Q: What does HSE06 give for the (010) surface of CoNiAs (Pnma) (7.0 Å film)?
A: The WF is 4.56 eV.

Q: What does HISS give for Mo substituting for W in Ba2MnWO6 (I4/mmm) (1 in 4) (remark: not the ground state; doubtful: the result may owe much to the strain of another method's geometry)?
A: The calculated width of the largest electronic gap close to E<sub>F</sub> is 1.846 eV and the calculated energy separation between the highest filled and lowest empty states is 1.846 eV.